TaHfW2N4 (Pmm2), Pmm2 order with 67% unlike pairs | WC (remark: doubtful: it includes the strain energy of another functional's geometry) | energy measured from that of the Pmm2 ordering with an unlike-pair fraction of 44%: -21.97 meV/atom
C4CrMoW2 (Pmm2), Pmm2 order with 67% unlike pairs | DFT (LDA) (remark: doubtful: it includes the strain energy of another functional's geometry) | energy measured from that of the Pmm2 ordering with an unlike-pair fraction of 44%: -7.384 meV/atom